* α-quartz silica, As–N complex (AsSi–NO), charge +1, spin 1/2, about C1 symmetry, nucleus: O with 1 Si at 1.67 Å and 1 As at 1.68 Å, 2.78 Å from the atom with the most spin: DD-PBE0 on HSE06 geometries isotropic ¹⁷O hyperfine coupling a -1.91 MHz, axial ¹⁷O hyperfine coupling b (A∥ = a + 2b) -3.35 MHz, quadrupole coupling eQVzz/h of ¹⁷O -9.05 MHz, net spin on the atom (in its Voronoi cell) 0.014 electrons